DFT results

gallium telluride (GaTe), atomically thin sheet
functional: HSE
calculated electronic band gap: 2.17 eV